Calculated properties

* Br-substituted a-HfO<sub>2</sub> that started with 6.7 OH per nm², with 3.3 Br per nm² replacing OH, recoil ejection of Hf from the surface, Hf launched straight out along the surface normal, 5×Hf-O + 2×Hf-Br bonds, 3.55 Å under the highest atom, A = 1.19 nm², T = 0 K: PBEsol on r2SCAN geometries (remark: not checked against measurements; a learned potential made the glass) unrelaxed binding energy of Hf (cost of removal as a neutral atom, all atoms fixed) 23.39 eV